When a Rh-for-W substitution in scheelite calcium tungstate (12.5% Rh) is calculated with PBEsol0, the computed gap between filled and empty levels is 2.498 eV, the net spin moment of the cell is 1 μB and the largest spin moment on one atom is 0.394 μB.

We ran MS1 on In₃AlSb₄ [Pm] and found that its computed gap between filled and empty levels is 0.192 eV.

When a Sn-for-Bi substitution (site 2 of 2) in Bi₂SbSe₃ [P3̄m1] (1 in 12) is calculated with DFT (LDA), the computed gap between filled and empty levels is 0.000 eV.

We ran hybrid DFT (HSE06) on a F-for-N substitution in rock-salt indium nitride [Fm3̄m] (1 in 16) and found that its computed gap between filled and empty levels is 0.000 eV.

We ran hybrid DFT (HSE06) on a neutral Si-site vacancy (site 3 of 5) in SnSi₇Ge₈ [Pmm2] (32-atom cell) and found that its computed gap between filled and empty levels is 0.000 eV.

We ran r2SCAN+rVV10 on a Br-for-Te substitution (site 2 of 2) in Sn₆S₂SeTe₃ [C2/m] (1 in 9) and found that its computed gap between filled and empty levels is 0.000 eV.

We ran optB88-vdW on ZrTi₄S₁₀ [P3̄m1] and found that its computed gap between filled and empty levels is 0.095 eV.

We ran DFT-PBEsol on a Te-for-Cl substitution in cesium silver indium chloride (Cs₂AgInCl₆) [I4/mmm] (1 in 18) and found that its computed gap between filled and empty levels is 0.000 eV.